At the LAK ΔSCF on r²SCAN geometries level, a Zn atom (neighbours O at 1.91, 1.96, 1.98 and 2.18 Å; nearest metal Ga at 2.78 Å; 3.26 Å from the defect) at an O vacancy (charge +2; the missing O was bonded to 1 In, 1 Ga and 2 Zn; nearest metals Zn at 1.5 Å, Ga at 2.3 Å, In at 2.4 Å, Ga at 3.2 Å and Zn at 3.3 Å) in InGaZnO4 (amorphous, low density, 5.53 g/cm³) (remark: not checked against measurements; a learned potential made the glass; without the cell's charged background, about 0.2 eV higher per unit of positive charge) shows a Zn 2p chemical shift in binding energy, referenced to the average of all Zn sites in the defect-free film of -0.22 eV. At the r²SCAN ΔSCF level, a Zn atom (with a share of the trapped electrons; neighbours O at 2.06, 2.09 and 2.10 Å; nearest metal Ga at 2.41 Å; 1.31 Å from the defect) at an O vacancy (charge 0; the missing O was bonded to 2 Ga and 1 Zn; nearest metals Zn at 1.3 Å, Ga at 1.6 Å, Ga at 2.8 Å, Ga at 3.2 Å and Ga at 3.5 Å) in amorphous Ga-Zn-O with Ga:Zn = 2:1 (remark: not checked against measurements; a learned potential made the glass; includes a lasting rearrangement of the glass) shows a Zn 2p chemical shift in binding energy, referenced to the average of all Zn sites in the defect-free film of 0.64 eV. According to LAK ΔSCF on r²SCAN geometries, a Zn atom (neighbours O at 1.87, 1.94, 1.99 and 2.23 Å; nearest metal Zn at 2.62 Å) in a-In–Ga–Zn–O with cation ratio In:Ga:Zn = 2:1:2 (defect-free, quenched sample 5) (remark: not checked against measurements; a learned potential made the glass) has a Zn 2p chemical shift in binding energy, referenced to the average of all Zn sites in the defect-free film of 0.27 eV. According to HSE06 ΔSCF on r²SCAN geometries, a Zn atom (with a share of the trapped electrons; neighbours O at 1.97, 2.00 and 2.03 Å; nearest metal Ga at 2.37 Å; 2.61 Å from the defect) at interstitial H (charge -1; as a hydroxyl; nearest metals Zn at 2.4 Å, Zn at 2.5 Å, Zn at 2.6 Å, Zn at 2.6 Å and Ga at 3.2 Å) in amorphous Ga-Zn oxide (Ga:Zn = 1:2) (remark: not checked against measurements; a learned potential made the glass; metals trap two of the electrons, and in HSE06 such forms are almost never as stable as charge +1; includes a lasting rearrangement of the glass; without the cell's charged background, about 0.2 eV higher per unit of positive charge) has a Zn 2p chemical shift in binding energy, referenced to the average of all Zn sites in the defect-free film of -0.48 eV. According to r²SCAN ΔSCF, a Zn atom (neighbours O at 1.84, 1.85 and 1.96 Å; nearest metal Zn at 2.77 Å; 3.69 Å from the defect) at an O vacancy (charge +2; the missing O was bonded to 1 Ga and 3 Zn; nearest metals Ga at 1.8 Å, Zn at 2.0 Å, Zn at 2.3 Å, Zn at 2.5 Å and Ga at 2.9 Å) in a-In–Ga–Zn–O with cation ratio In:Ga:Zn = 1:1:4 (remark: not checked against measurements; a learned potential made the glass; without the cell's charged background, about 0.2 eV higher per unit of positive charge) has a Zn 2p chemical shift in binding energy, referenced to the average of all Zn sites in the defect-free film of 0.77 eV. According to HSE06 ΔSCF on r²SCAN geometries, a Zn atom (neighbours O at 1.99, 2.00 and 2.02 Å; H at 1.55 Å; nearest metal Zn at 2.93 Å; 1.55 Å from the defect) at interstitial H (charge -1; as H on metal; nearest metals Zn at 1.5 Å, Zn at 1.8 Å, Zn at 2.1 Å, Zn at 2.7 Å and Zn at 3.1 Å) in amorphous In-Zn-O with In:Zn = 1:3 (remark: not checked against measurements; a learned potential made the glass; usually not the lowest form at this charge; without the cell's charged background, about 0.2 eV higher per unit of positive charge) has a Zn 2p chemical shift in binding energy, referenced to the average of all Zn sites in the defect-free film of -0.12 eV. According to HSE06 ΔSCF on r²SCAN geometries, Si at the Al position neighboring Zn at the Al position in alpha-alumina (charge 0, atom: Zn with 6 O at 1.91 to 2.25 Å, part of the defect) (remark: such values missed their lab check, which had only other elements) has a Zn 2p XPS chemical shift vs. Zn on the Al site (q = -1) of 0.60 eV. According to r²SCAN ΔSCF, a Zn atom (neighbours O at 1.96, 2.04 and 2.35 Å; H at 1.60 Å; nearest metal Ga at 2.64 Å; 1.6 Å from the defect) at an O vacancy with one H 2.2 Å away (charge -1; as H on metal; the missing O was bonded to 1 Ga and 3 Zn; the metals nearest to the vacant site are Ga at 1.5 Å, Zn at 1.7 Å, Zn at 1.8 Å, Zn at 2.0 Å and Ga at 3.3 Å) in amorphous Ga-Zn-O with Ga:Zn = 1:1 (remark: not checked against measurements; a learned potential made the glass; metals trap two of the electrons; without the cell's charged background, about 0.2 eV higher per unit of positive charge) has a Zn 2p chemical shift in binding energy, referenced to the average of all Zn sites in the defect-free film of 0.55 eV. According to r²SCAN ΔSCF on HSE06 geometries, a Zn atom (bonded to 5 O at 1.97 to 2.08 Å; bonded to the added O; 0.4 Å into the amorphous In3GaZn2O8 from the interface) at interstitial O (charge -2; 0.8 Å into the amorphous In3GaZn2O8 from the interface) in a stack of a-HfO2-coated a-In3GaZn2O8 (remark: atoms' shifts narrowly missed their lab check; one small model of the interface; includes a wider rearrangement of the stack) has a Zn 2p CLS vs. mean BE inside defect-free a-In3GaZn2O8 of -0.58 eV. According to r²SCAN ΔSCF, a Zn atom (neighbours O at 1.93, 1.95 and 1.98 Å; H at 1.67 Å; nearest metal Zn at 2.55 Å; 1.67 Å from the defect) at an O vacancy holding one H (charge +1; as H on metal; the missing O was bonded to 5 Zn; nearest metals Zn at 2.1 Å, Zn at 2.1 Å, Zn at 2.4 Å, Zn at 2.4 Å and Zn at 2.8 Å) in amorphous Ga-Zn-O with Ga:Zn = 1:5 (remark: not checked against measurements; a learned potential made the glass; without the cell's charged background, about 0.2 eV higher per unit of positive charge) has a Zn 2p chemical shift in binding energy, referenced to the average of all Zn sites in the defect-free film of 0.50 eV. At the LAK ΔSCF on r²SCAN geometries level, a Zn atom (neighbours O at 1.92, 1.92, 2.03 and 2.23 Å; nearest metal In at 3.08 Å; 2.61 Å from the defect) at an O vacancy (charge +2; the missing O was bonded to 1 In, 1 Ga and 2 Zn; nearest metals In at 2.2 Å, Zn at 2.3 Å, Ga at 2.5 Å, Zn at 2.6 Å and In at 3.6 Å) in amorphous In-Ga-Zn oxide (In:Ga:Zn = 3:2:1) (remark: not checked against measurements; a learned potential made the glass; includes a lasting rearrangement of the glass; without the cell's charged background, about 0.2 eV higher per unit of positive charge) shows a Zn 2p chemical shift in binding energy, referenced to the average of all Zn sites in the defect-free film of 0.61 eV. At the LAK ΔSCF on r²SCAN geometries level, a Zn atom (neighbours O at 1.99, 2.08, 2.11 and 2.20 Å; H at 1.62 Å; nearest metal Zn at 3.05 Å; 1.62 Å from the defect) at an O vacancy holding two H (charge 0; as two H on metals; the missing O was bonded to 1 In and 3 Zn; nearest metals Zn at 1.8 Å, In at 1.8 Å, Zn at 2.2 Å, Zn at 2.7 Å and In at 3.2 Å) in amorphous In-Zn oxide (In:Zn = 1:2) (remark: not checked against measurements; a learned potential made the glass) shows a Zn 2p chemical shift in binding energy, referenced to the average of all Zn sites in the defect-free film of 0.00 eV. According to HSE06 ΔSCF on r²SCAN geometries, a Zn atom (neighbours O at 1.83, 1.90 and 1.92 Å; nearest metal Zn at 2.84 Å; 2.75 Å from the defect) at an O vacancy (charge +2; the missing O was bonded to 2 In and 2 Zn; nearest metals Zn at 1.8 Å, In at 2.3 Å, In at 2.3 Å, Zn at 2.8 Å and Ga at 3.3 Å) in a-In–Ga–Zn–O with cation ratio In:Ga:Zn = 1:1:2 (remark: not checked against measurements; a learned potential made the glass; without the cell's charged background, about 0.2 eV higher per unit of positive charge) has a Zn 2p chemical shift in binding energy, referenced to the average of all Zn sites in the defect-free film of 0.80 eV. At the LAK ΔSCF on r²SCAN geometries level, a Zn atom (neighbours O at 1.97, 2.02, 2.04 and 2.11 Å; nearest metal In at 3.12 Å) in amorphous In-Zn-O with In:Zn = 5:1 (defect-free, quenched sample 5) (remark: not checked against measurements; a learned potential made the glass) shows a Zn 2p chemical shift in binding energy, referenced to the average of all Zn sites in the defect-free film of 0.50 eV. At the HSE06 ΔSCF on r²SCAN geometries level, a Zn atom (neighbours O at 1.93, 2.04 and 2.11 Å; H at 1.70 Å; nearest metal Zn at 2.73 Å; 1.7 Å from the defect) at an O vacancy holding one H (charge +1; as H on metal; the missing O was bonded to 1 In and 2 Zn; nearest metals Zn at 1.9 Å, In at 1.9 Å, Zn at 2.4 Å, In at 3.4 Å and In at 3.5 Å) in amorphous In-Zn oxide (In:Zn = 2:1) (remark: not checked against measurements; a learned potential made the glass; without the cell's charged background, about 0.2 eV higher per unit of positive charge) shows a Zn 2p chemical shift in binding energy, referenced to the average of all Zn sites in the defect-free film of 0.87 eV. At the r²SCAN ΔSCF level, a Zn atom (neighbours O at 1.91, 1.96 and 2.07 Å; H at 1.60 Å; nearest metal Zn at 2.82 Å; 1.6 Å from the defect) at an O vacancy with one H 2.3 Å away (charge -1; as H on metal; the missing O was bonded to 1 In and 3 Zn; the metals nearest to the vacant site are In at 1.5 Å, Zn at 1.7 Å, Zn at 1.9 Å, Zn at 2.4 Å and Zn at 3.4 Å) in amorphous In-Zn-O with In:Zn = 1:1 (remark: not checked against measurements; a learned potential made the glass; it may ionize in a larger cell; metals trap two of the electrons, and in HSE06 such forms are almost never as stable as charge +1; without the cell's charged background, about 0.2 eV higher per unit of positive charge) shows a Zn 2p chemical shift in binding energy, referenced to the average of all Zn sites in the defect-free film of -0.10 eV. According to PBEsol ΔSCF on HSE06 geometries, a Zn atom (bonded to 1 N at 1.88 Å and 2 O at 1.96 to 2.11 Å; bonded to the added N; 2.8 Å into the amorphous InGaZn4O7 from the interface) at an O vacancy with added N (charge -1; 2.1 Å into the amorphous InGaZn4O7 from the interface) in a stack of a-Al2O3-coated a-InGaZn4O7 (remark: atoms' shifts narrowly missed their lab check; one small model of the interface) has a defect-induced shift in the Zn 2p binding energy of the same atom of -0.72 eV, an initial-state contribution to the Zn 2p core-level shift relative to the same atom without the defect of -0.39 eV and a Zn 2p ΔBE, final-state part (with defect minus without, same atom) of -0.33 eV. At the LAK ΔSCF on r²SCAN geometries level, a Zn atom (with a share of the trapped electrons; neighbours O at 1.94 and 1.98 Å; nearest metal Zn at 2.43 Å; 3.74 Å from the defect) at an O vacancy holding one H (charge -1; as H on metal; the missing O was bonded to 2 Ga and 2 Zn; nearest metals Ga at 1.8 Å, Zn at 2.2 Å, Ga at 2.4 Å, Zn at 3.3 Å and Ga at 3.6 Å) in a-In–Ga–Zn–O with cation ratio In:Ga:Zn = 1:3:2 (remark: not checked against measurements; a learned potential made the glass; metals trap two of the electrons, and in HSE06 such forms are almost never as stable as charge +1; without the cell's charged background, about 0.2 eV higher per unit of positive charge) shows a Zn 2p chemical shift in binding energy, referenced to the average of all Zn sites in the defect-free film of 0.38 eV.